Calculated properties

orthorhombic PtSi (Pnma), r2SCAN structure, axes b < a < c by HSE06 (remark: the lattice has imaginary phonons at 295 K in one or more functionals) => mean Fermi velocity vF 9.41 ×10⁵ m/s